DFT results

GW (G0W0 from HSE06) predicts that Ag3K3SbAs (space group R3m) (P = 6 GPa) has a calculated minimum direct band gap of 1.434 eV and a 50th-percentile optical transition energy of 3.497 eV. DFT (PBEsol) predicts that NbTiC2 (space group P4/mmm) has a heat of formation of -0.82 eV/atom. SevenNet-l3i5 (machine-learned potential) predicts that Co8W3Ta (space group P-4m2) (remark: without LO-TO splitting) has an ω_max(Γ) of 362 cm⁻¹. DFT (PBEsol) predicts that PdLi2S2 (space group Cmc21) has a calculated Eg of 0.68 eV. HSE06 hybrid DFT predicts that PtFeHf2Sb2 (space group I-42d) (biaxially strained by +1.2% in the (001) plane) has a calculated Eg of 1.58 eV. PET-OMAD-S (machine-learned potential) predicts that In3Pd4Hf (space group R-3m) has a Voigt–Reuss–Hill shear modulus of 33.50 GPa, an aggregate Young's modulus Y (VRH) of 92.80 GPa, an elastic tensor component C11 of 199.5 GPa, an elastic tensor component C12 of 114.9 GPa, an elastic tensor component C13 of 93.79 GPa and an elastic tensor component C33 of 207.2 GPa. HSE06 hybrid DFT gives Pb2Nb3Ti3 (space group R32) (remark: doubtful: it includes the strain energy of another functional's geometry) a heat of formation of -0.08 eV/atom. r2SCAN+D3(BJ) predicts that V2TeSe6 (space group P-31m) has a magnetic moment per atom of 0.25 μ_B/atom.